Simulation summary

SevenNet-0 (machine-learned potential) run on wurtzite CdS [P63mc], +0.75% biaxial strain in the (0001) plane finished: energy relative to the unstrained cell = 0.731 meV/atom, mean in-plane stress, positive in tension = 0.586 GPa
rev-vdW-DF2 run on Sn2TiS4Se2 [P3m1], under +4.5% shear between [1-100] and [0001] finished: energy relative to the unstrained cell = 1.528 meV/atom, shear stress = 0.516 GPa
r2SCAN+D3(BJ) run on HfZr2TiSe8 [P2/m], -1% biaxial strain in the (100) plane finished: energy relative to the unstrained cell = 2.410 meV/atom, mean in-plane stress, positive in tension = -1.487 GPa
MACE-MPA-0 (machine-learned potential) run on Pt2Co3Mn3 [P4mm], -2% equibiaxial strain in (001) (remark: not the ground state) finished: energy relative to the unstrained cell = 6.528 meV/atom, mean in-plane stress, positive in tension = -4.175 GPa
MACE-MPA-0 (machine-learned potential) run on 2H-copper indium oxide [P6_3/mmc], -3.6% biaxial (0001) strain at constant perpendicular cell length finished: energy relative to the unstrained cell = 27.02 meV/atom, mean in-plane stress, positive in tension = -9.249 GPa
MACE-MPA-0 (machine-learned potential) run on SnIn2La [P4/mmm], +1.5% biaxial (110) strain at constant perpendicular cell length finished: energy relative to the unstrained cell = 4.125 meV/atom, mean in-plane stress, positive in tension = 1.537 GPa
PBEsol run on WHfO5 [Pmn2_1], uniaxial strain ∥ [100]: -1% finished: energy relative to the unstrained cell = 1.203 meV/atom, uniaxial stress, positive in tension = -2.570 GPa
rigid-ion Morse (force field) run on ZrSi2O6 [C222], +4.5% biaxial strain in the (001) plane finished: energy relative to the unstrained cell = 18.05 meV/atom, mean in-plane stress, positive in tension = 3.643 GPa
PET-OMat-S (machine-learned potential) run on WNiSrBaO6 [F-43m], uniaxial [001] strain of +1.6%, laterally clamped finished: energy relative to the unstrained cell = 2.131 meV/atom, uniaxial stress, positive in tension = 3.084 GPa
PW91 run on GaInP2 [P3m1], +1.6% biaxial (0001) strain at constant perpendicular cell length finished: energy relative to the unstrained cell = 5.849 meV/atom, mean in-plane stress, positive in tension = 2.309 GPa
PBE run on gray antimony (Sb), uniaxial [11-20] strain of +1%, laterally clamped finished: energy relative to the unstrained cell = 0.884 meV/atom, uniaxial stress, positive in tension = 0.871 GPa
CHGNet 0.3.0 (machine-learned potential) run on InGa2As3 [I-4m2], +1.6% biaxial strain in the (001) plane finished: energy relative to the unstrained cell = 1.153 meV/atom, mean in-plane stress, positive in tension = 0.479 GPa
PBE+D3(BJ) run on ZrHfCl8 [P2], +2% equibiaxial strain in (100) finished: energy relative to the unstrained cell = 0.343 meV/atom, mean in-plane stress, positive in tension = 0.360 GPa
PBE run on NaLiNb2O6 [R3], +1.6% biaxial strain in the (0001) plane, other dimensions held finished: energy relative to the unstrained cell = 5.111 meV/atom, mean in-plane stress, positive in tension = 4.416 GPa
MACE-MPA-0 (machine-learned potential) run on HfNb5N6 [C2/m], -3.6% uniaxial strain along [100], other dimensions held finished: energy relative to the unstrained cell = 21.73 meV/atom, uniaxial stress, positive in tension = -17.99 GPa
GFN1-xTB (tight binding) run on beta-Ga2O3 [C2/m], +1.2% biaxial strain in the (001) plane finished: energy relative to the unstrained cell = 2.561 meV/atom, mean in-plane stress, positive in tension = 2.956 GPa
PET-OMat-S (machine-learned potential) run on Al3Ga2InN6 [Cm], under +6.75% shear between [010] and [100] finished: energy relative to the unstrained cell = 15.48 meV/atom, shear stress = 6.140 GPa
SevenNet-0 (machine-learned potential) run on AlIn2P2As [P3m1], +3% equibiaxial strain in (0001) finished: energy relative to the unstrained cell = 15.71 meV/atom, mean in-plane stress, positive in tension = 3.213 GPa
PET-OMAD-S (machine-learned potential) run on V3Mn [Cmmm], -1.2% uniaxial strain along [001] finished: energy relative to the unstrained cell = 0.695 meV/atom, uniaxial stress, positive in tension = -1.498 GPa
PBE run on B4 magnesium monoxide, +0.75% equibiaxial strain in (0001) finished: energy relative to the unstrained cell = 0.702 meV/atom, mean in-plane stress, positive in tension = 1.141 GPa
rigid-ion Morse (force field) run on GeSiO4 [P-421m], +2.4% biaxial strain in the (001) plane, other dimensions held finished: energy relative to the unstrained cell = 17.16 meV/atom, mean in-plane stress, positive in tension = 11.87 GPa
rigid-ion Morse (force field) run on Mg4GeSiO8 [P3m1], uniaxial strain ∥ [0001]: -0.8% finished: energy relative to the unstrained cell = 0.614 meV/atom, uniaxial stress, positive in tension = -2.200 GPa
PBEsol run on GaIn3P3As [R3m], -2% equibiaxial strain in (0001) finished: energy relative to the unstrained cell = 8.898 meV/atom, mean in-plane stress, positive in tension = -2.906 GPa
PBE run on Zn3Mn [P4/mmm], +2.25% biaxial (100) strain at constant perpendicular cell length (remark: doubtful) finished: energy relative to the unstrained cell = 8.198 meV/atom
MACE-MPA-0 (machine-learned potential) run on Al3GaP3As [R3m], uniaxial [0001] strain of +2.4%, laterally clamped finished: energy relative to the unstrained cell = 6.265 meV/atom, uniaxial stress, positive in tension = 3.862 GPa
PET-MAD-S 1.6 (machine-learned potential) run on Mo3TaAs4 [Cmc2_1], under +4.5% shear between [001] and [010] finished: energy relative to the unstrained cell = 11.66 meV/atom, shear stress = 4.944 GPa
PBEsol run on SnGeO4 [Pnc2], +3% biaxial (001) strain at constant perpendicular cell length finished: energy relative to the unstrained cell = 26.74 meV/atom, mean in-plane stress, positive in tension = 13.00 GPa
MEAM (force field) run on Li2Mg [Fd-3m], +2% biaxial (001) strain at constant perpendicular cell length finished: energy relative to the unstrained cell = 2.066 meV/atom, mean in-plane stress, positive in tension = 0.755 GPa
PBE run on NiFeB2 [Pmn2_1], uniaxial strain ∥ [100]: +0.75% finished: energy relative to the unstrained cell = 0.167 meV/atom, uniaxial stress, positive in tension = 1.820 GPa
PET-OMAD-S (machine-learned potential) run on aluminium antimonate [P3_121], +3% equibiaxial strain in (0001) finished: energy relative to the unstrained cell = 3.348 meV/atom, mean in-plane stress, positive in tension = 1.131 GPa
PBEsol run on ScTlF4 [P4/mmm], uniaxial strain ∥ [001]: +2% finished: energy relative to the unstrained cell = 1.284 meV/atom, uniaxial stress, positive in tension = 1.278 GPa
PBEsol run on AgSc2KO4 [C2/m], uniaxial strain ∥ [100]: -3% finished: energy relative to the unstrained cell = 0.044 meV/atom, uniaxial stress, positive in tension = 0.672 GPa